DFT results

r2SCAN+rVV10 predicts that HfCl4 adsorbed on a full inhibitor layer of benzenethiol (bound by PhSH + NH2* → C6H5S* + NH3; 3.4 per nm²) on amorphous Si3N4 with 4.3 NH2 and 4.3 NH per 100 Å² of surface (1.16 nm² cell) (remark: one patch of a glass that a learned potential made; the slab has a lower form) has a shortest distance from the molecule's Hf to an inhibitor's C of 3.42 Å, a height of the precursor's Hf above the undisturbed layer's top heavy atom of 1.3 Å and a net Bader charge of the adsorbed molecule of -0.02 e.
r2SCAN+rVV10 predicts that HfCl4 adsorbed on a full inhibitor layer of N,N-dimethylaniline (bound by PhNMe2 → C8H10N* + ½ H2; 1.9 per nm²) on Ru(0001) (clean surface) (1.57 nm² cell) has a shortest distance from the molecule's Hf to an inhibitor's C of 2.93 Å, a height of the precursor's Hf above the undisturbed layer's top heavy atom of 1.8 Å and a net Bader charge of the adsorbed molecule of -0.09 e.
r2SCAN+rVV10 gives HfCl4 adsorbed on a full inhibitor layer of aniline (bound by aniline → C6H6N* + ½ H2; 4.5 per nm²) on TiN (100), bare (1.78 nm² cell) a shortest distance from the molecule's Hf to an inhibitor's C of 2.87 Å, a height of the precursor's Hf above the undisturbed layer's top heavy atom of 2.5 Å and a net Bader charge of the adsorbed molecule of -0.07 e.